First-principles data

PBEsol ΔSCF on r²SCAN+rVV10 geometries gives a surface Mo atom (bonded to 10 Mo, and to Cl and Ti of the adsorbate; 1.1 Å below the adsorbate-free surface's top heavy atom) beside reacted TiCl4 (split into Cl2Ti (on Mo and O) and 2 × Cl (on Mo)) on Mo(110), with half a layer of O in threefold hollows (2×1) (coverage 0.89 per nm²) (remark: its lab check passed, but had no case like this; other products may be lower) an E_B(Mo 3d5/2) (E_F = 0, calibrated to one experimental line) of 227.80 eV and a Mo 3d5/2 binding energy shift relative to the substrate peak of -0.10 eV.